With rev-vdW-DF2, we obtain for CH₃CH₂C(O)CHCCC_ads on iridium (211) a minimum adsorbate–surface C–Ir distance of 1.96 Å, a minimum adsorbate–surface O–Ir distance of 2.02 Å, a max. C-C bond length (adsorbate) of 1.54 Å and a C–O bond distance in the adsorbate of 1.29 Å.